First-principles data

Task: estimate the harmonic transition-state theory on rev-vdW-DF2 result for the elementary step CH3CH2CO* + * → CH3CHCO* + H* on Co(0001) (remark: this method missed its lab check on barriers).
Answer: log10 k_fwd (s⁻¹) at 200 °C 8.1, log10 k_fwd (s⁻¹) at 300 °C 8.9, log10 k_fwd (s⁻¹) at 400 °C 9.5 and log₁₀(k_−1/s⁻¹), reverse step, per site with θ = 1 for each reacting adsorbate, T = 300 °C 8.3

Task: estimate the harmonic transition-state theory on rev-vdW-DF2 result for the reaction MoCp(CO)2(NO)* + H* → Mo(CO)2(NO)* + CpH* on Mo(321) (remark: this method missed its lab check on barriers; only an estimate, as no saddle converged; further bonds break past the saddle).
Answer: base-10 logarithm of the per-site forward rate constant in s⁻¹ at 200 °C and unit coverages 0.7, base-10 logarithm of the per-site forward rate constant in s⁻¹ at 300 °C and unit coverages 3.0, base-10 logarithm of the per-site forward rate constant in s⁻¹ at 400 °C and unit coverages 4.6 and log₁₀(k_−1/s⁻¹), reverse step, per site with θ = 1 for each reacting adsorbate, T = 300 °C 5.5

Q: What does harmonic transition-state theory on RPBE//rev-vdW-DF2 give for the dissociative step AlI → Al + I with all species adsorbed on Al/Rh-terminated RhAl(110)?
A: The log10 k_fwd (s⁻¹) at 200 °C is 4.8, the log10 k_fwd (s⁻¹) at 300 °C is 6.1, the log10 k_fwd (s⁻¹) at 400 °C is 7.0, the log₁₀(k_−1/s⁻¹), reverse step, per site with θ = 1 for each reacting adsorbate, T = 300 °C is 9.8 and the common logarithm of the reaction probability per molecule striking the surface from the gas at 300 °C is 0.0.

Task: estimate the harmonic transition-state theory on rev-vdW-DF2 result for the reaction Al(N(CH3)2)2(Me-amd)* → Al(N(CH3)2)2* + Me-amd* on Al/Sc-terminated Al3Sc(111) (Me-amd: N,N'-dimethylacetamidinate) (remark: this method missed its lab check on barriers).
Answer: log10 k_fwd (s⁻¹) at 200 °C 8.9, log10 k_fwd (s⁻¹) at 300 °C 9.5, log10 k_fwd (s⁻¹) at 400 °C 9.9, log₁₀(k_−1/s⁻¹), reverse step, per site with θ = 1 for each reacting adsorbate, T = 300 °C 6.1 and common logarithm of the reaction probability per molecule striking the surface from the gas at 300 °C 0.0

Q: What does harmonic transition-state theory on r2SCAN+rVV10//rev-vdW-DF2 give for the elementary step SiHCl3* + * → SiCl3* + H* on Rh(211) (remark: the same calculation in rev-vdW-DF2 missed its lab check on barriers; it probably has a faster way to split; the slab's lower magnetic state isn't used; further bonds break past the saddle)?
A: The log10 k_fwd (s⁻¹) at 200 °C is 12.4, the log10 k_fwd (s⁻¹) at 300 °C is 12.5, the log10 k_fwd (s⁻¹) at 400 °C is 12.6, the log₁₀(k_−1/s⁻¹), reverse step, per site with θ = 1 for each reacting adsorbate, T = 300 °C is -5.6 and the common logarithm of the reaction probability per molecule striking the surface from the gas at 300 °C is 0.0.

Q: What does harmonic transition-state theory on optB88-vdW//rev-vdW-DF2 give for Mo(NH2)I2* decomposition to Mo(NH)I2* + H* over Mo/N-terminated β-Mo2N(001) (remark: the same calculation in rev-vdW-DF2 missed its lab check on barriers; the program warned about an electronic state)?
A: The log10 k_fwd (s⁻¹) at 200 °C is -0.2, the log10 k_fwd (s⁻¹) at 300 °C is 2.3, the log10 k_fwd (s⁻¹) at 400 °C is 4.0 and the log₁₀(k_−1/s⁻¹), reverse step, per site with θ = 1 for each reacting adsorbate, T = 300 °C is 0.3.

Q: What does harmonic transition-state theory on RPBE//rev-vdW-DF2 give for the reaction SiCl2* → SiCl* + Cl* on Si-terminated ZrSi2(021) (axes c < a < b) (remark: the saddle is mainly another motion than the bond's breaking)?
A: The log10 k_fwd (s⁻¹) at 200 °C is 9.1, the log10 k_fwd (s⁻¹) at 300 °C is 9.6, the log10 k_fwd (s⁻¹) at 400 °C is 10.0, the log₁₀(k_−1/s⁻¹), reverse step, per site with θ = 1 for each reacting adsorbate, T = 300 °C is 3.0 and the common logarithm of the reaction probability per molecule striking the surface from the gas at 300 °C is 0.0.

Task: estimate the harmonic transition-state theory on rev-vdW-DF2 result for *WOF3 → *WOF2 + *F on t-WSi2(112) (tetragonal phase, Si-terminated) (remark: this method missed its lab check on barriers; no saddle, as the path falls straight to the products).
Answer: log10 k_fwd (s⁻¹) at 200 °C 13.0, log10 k_fwd (s⁻¹) at 300 °C 13.1, log10 k_fwd (s⁻¹) at 400 °C 13.1 and log₁₀(k_−1/s⁻¹), reverse step, per site with θ = 1 for each reacting adsorbate, T = 300 °C 8.8

Q: What does harmonic transition-state theory on RPBE//rev-vdW-DF2 give for the N,N'-dimethylacetamidinate detachment step Al(CH3CH(CH2)CH3)2(Me-amd)(ad) → Al(CH3CH(CH2)CH3)2(ad) + Me-amd(ad) on the Al/Ir-terminated (110) facet of IrAl (Me-amd: N,N'-dimethylacetamidinate) (remark: the saddle has no imaginary mode on a rigid slab)?
A: The log10 k_fwd (s⁻¹) at 200 °C is 13.0, the log10 k_fwd (s⁻¹) at 300 °C is 13.1, the log10 k_fwd (s⁻¹) at 400 °C is 13.1, the log₁₀(k_−1/s⁻¹), reverse step, per site with θ = 1 for each reacting adsorbate, T = 300 °C is 9.8 and the common logarithm of the reaction probability per molecule striking the surface from the gas at 300 °C is -9.7.

Task: estimate the harmonic transition-state theory on r2SCAN+rVV10//rev-vdW-DF2 result for the reaction Co(CH2CHCH2)* → Co* + CH2CHCH2* on Co/Si-terminated CoSi(100) precovered with 8.5 SiCl per nm² (A = 1.17 nm²) (remark: the same calculation in rev-vdW-DF2 missed its lab check on clean surfaces' barriers; the search may have missed a lower arrangement of the layer; a lower path may have been missed; no saddle, and the path may rise further; the slab's lower magnetic state isn't used).
Answer: log10 k_fwd (s⁻¹) at 200 °C 6.0, log10 k_fwd (s⁻¹) at 300 °C 7.3 and log10 k_fwd (s⁻¹) at 400 °C 8.3

Task: estimate the harmonic transition-state theory on RPBE//rev-vdW-DF2 result for the reaction Ni(CH2CHCH)(Cp)* → Ni(Cp)* + CH2CHCH* on Ni-terminated δ-Ni2Si(100) (axes b < a < c).
Answer: log10 k_fwd (s⁻¹) at 200 °C 9.7, log10 k_fwd (s⁻¹) at 300 °C 10.3, log10 k_fwd (s⁻¹) at 400 °C 10.8 and log₁₀(k_−1/s⁻¹), reverse step, per site with θ = 1 for each reacting adsorbate, T = 300 °C 9.0

Task: estimate the harmonic transition-state theory on optB88-vdW//rev-vdW-DF2 result for the reaction Ir(acac)(CO)2* + O* → Ir(CO)2* + CH3C(O)2CHC(CH3)O* on Ir(111) (acac: acetylacetonate) (remark: the same calculation in rev-vdW-DF2 missed its lab check on barriers; the path may rise further; only an estimate, as no saddle converged).
Answer: base-10 logarithm of the per-site forward rate constant in s⁻¹ at 200 °C and unit coverages -7.3, base-10 logarithm of the per-site forward rate constant in s⁻¹ at 300 °C and unit coverages -3.7, base-10 logarithm of the per-site forward rate constant in s⁻¹ at 400 °C and unit coverages -1.2 and log₁₀(k_−1/s⁻¹), reverse step, per site with θ = 1 for each reacting adsorbate, T = 300 °C 1.8

Q: What does harmonic transition-state theory on rev-vdW-DF2 give for *CHCCH → *CHC + *CH on the Si-terminated (111) facet of CoSi2 (remark: this method missed its lab check on barriers)?
A: The log10 k_fwd (s⁻¹) at 200 °C is -0.8, the log10 k_fwd (s⁻¹) at 300 °C is 1.6, the log10 k_fwd (s⁻¹) at 400 °C is 3.3 and the log₁₀(k_−1/s⁻¹), reverse step, per site with θ = 1 for each reacting adsorbate, T = 300 °C is 9.6.

Q: What does harmonic transition-state theory on optB88-vdW//rev-vdW-DF2 give for cyclo[C(CH3)(SiI3)CHCHCHCH]* decomposition to adsorbed methylcyclopentadienyl and SiI3* over Si-terminated PtSi(011) (indexed with b < a < c) (remark: the same calculation in rev-vdW-DF2 missed its lab check on barriers)?
A: The log10 k_fwd (s⁻¹) at 200 °C is 4.2, the log10 k_fwd (s⁻¹) at 300 °C is 5.9, the log10 k_fwd (s⁻¹) at 400 °C is 7.2 and the common logarithm of the reaction probability per molecule striking the surface from the gas at 300 °C is 0.0.

Task: estimate the harmonic transition-state theory on r2SCAN+rVV10//rev-vdW-DF2 result for the reaction HI* → H* + I* on Si-terminated HfSi(210) (axes b < c < a) (remark: the same calculation in rev-vdW-DF2 missed its lab check on barriers; the saddle is mainly another motion than the bond's breaking).
Answer: log10 k_fwd (s⁻¹) at 200 °C 12.1, log10 k_fwd (s⁻¹) at 300 °C 12.3, log10 k_fwd (s⁻¹) at 400 °C 12.4, log₁₀(k_−1/s⁻¹), reverse step, per site with θ = 1 for each reacting adsorbate, T = 300 °C 0.6 and common logarithm of the reaction probability per molecule striking the surface from the gas at 300 °C 0.0

Q: What does harmonic transition-state theory on rev-vdW-DF2 give for the reaction Mo(N(CH3)2)3* → Mo(N(CH3)2)2* + N(CH3)2* on Si-terminated tetragonal MoSi2(112) (remark: this method missed its lab check on barriers; the surface itself rearranges; the barrier may be too low, as DFT didn't follow the whole path)?
A: The log10 k_fwd (s⁻¹) at 200 °C is 6.6, the log10 k_fwd (s⁻¹) at 300 °C is 7.8, the log10 k_fwd (s⁻¹) at 400 °C is 8.6 and the log₁₀(k_−1/s⁻¹), reverse step, per site with θ = 1 for each reacting adsorbate, T = 300 °C is -3.1.

Task: estimate the harmonic transition-state theory on rev-vdW-DF2 result for the elementary step CH3C(CH2)(CH3)NH2* + * → CH3C(CH)(CH3)NH2* + H* on Ru(0001) (remark: this method missed its lab check on barriers).
Answer: log10 k_fwd (s⁻¹) at 200 °C 10.5, log10 k_fwd (s⁻¹) at 300 °C 11.0, log10 k_fwd (s⁻¹) at 400 °C 11.4 and log₁₀(k_−1/s⁻¹), reverse step, per site with θ = 1 for each reacting adsorbate, T = 300 °C 6.8

Task: estimate the harmonic transition-state theory on rev-vdW-DF2 result for HF* decomposition to F* and H* over the silicon-terminated (021) facet of C49 TiSi2 (indexed with a < c < b) (remark: this method missed its lab check on barriers).
Answer: log10 k_fwd (s⁻¹) at 200 °C 12.4, log10 k_fwd (s⁻¹) at 300 °C 12.2, log10 k_fwd (s⁻¹) at 400 °C 12.1, log₁₀(k_−1/s⁻¹), reverse step, per site with θ = 1 for each reacting adsorbate, T = 300 °C 0.2 and common logarithm of the reaction probability per molecule striking the surface from the gas at 300 °C -0.2

Task: estimate the harmonic transition-state theory on optB88-vdW//rev-vdW-DF2 result for CNH2(ads) → NH2(ads) + C(ads) on Al-terminated Al3Ti(110) (remark: the same calculation in rev-vdW-DF2 missed its lab check on barriers).
Answer: log10 k_fwd (s⁻¹) at 200 °C 5.1, log10 k_fwd (s⁻¹) at 300 °C 6.5 and log10 k_fwd (s⁻¹) at 400 °C 7.6

Q: What does harmonic transition-state theory on rev-vdW-DF2 give for the Co(CH2CHCH)* → Co* + CH2CHCH* step on aluminum/cobalt-terminated CoAl(110) (remark: this method missed its lab check on barriers; the program warned about an electronic state)?
A: The log10 k_fwd (s⁻¹) at 200 °C is 9.0, the log10 k_fwd (s⁻¹) at 300 °C is 9.6, the log10 k_fwd (s⁻¹) at 400 °C is 10.1 and the log₁₀(k_−1/s⁻¹), reverse step, per site with θ = 1 for each reacting adsorbate, T = 300 °C is 8.9.

Q: What does harmonic transition-state theory on RPBE//rev-vdW-DF2 give for the elementary step CHOH* + * → COH* + H* on NiSi2(111) with Si termination?
A: The log10 k_fwd (s⁻¹) at 200 °C is -1.5, the log10 k_fwd (s⁻¹) at 300 °C is 1.0, the log10 k_fwd (s⁻¹) at 400 °C is 2.8 and the log₁₀(k_−1/s⁻¹), reverse step, per site with θ = 1 for each reacting adsorbate, T = 300 °C is 5.6.

Task: estimate the harmonic transition-state theory on RPBE//rev-vdW-DF2 result for *CH3CC + *O → *CH2CC + *OH on Ni(111).
Answer: base-10 logarithm of the per-site forward rate constant in s⁻¹ at 200 °C and unit coverages 0.2, base-10 logarithm of the per-site forward rate constant in s⁻¹ at 300 °C and unit coverages 2.3, base-10 logarithm of the per-site forward rate constant in s⁻¹ at 400 °C and unit coverages 3.9 and log₁₀(k_−1/s⁻¹), reverse step, per site with θ = 1 for each reacting adsorbate, T = 300 °C 7.0

Task: estimate the harmonic transition-state theory on rev-vdW-DF2 result for decomposition of adsorbed Ti(NH3)Cl2 to adsorbed TiCl2 and adsorbed NH3 on N/Ti-terminated TiN(100) (remark: this method missed its lab check on barriers).
Answer: log10 k_fwd (s⁻¹) at 200 °C 9.5, log10 k_fwd (s⁻¹) at 300 °C 10.0, log10 k_fwd (s⁻¹) at 400 °C 10.3 and log₁₀(k_−1/s⁻¹), reverse step, per site with θ = 1 for each reacting adsorbate, T = 300 °C 10.3

Task: estimate the harmonic transition-state theory on rev-vdW-DF2 result for the reaction SiF* → F* + Si* on Ni/Si-terminated NiSi(010) (axes b < a < c) (remark: this method missed its lab check on barriers).
Answer: log10 k_fwd (s⁻¹) at 200 °C 4.4, log10 k_fwd (s⁻¹) at 300 °C 5.8, log10 k_fwd (s⁻¹) at 400 °C 6.8 and log₁₀(k_−1/s⁻¹), reverse step, per site with θ = 1 for each reacting adsorbate, T = 300 °C 6.1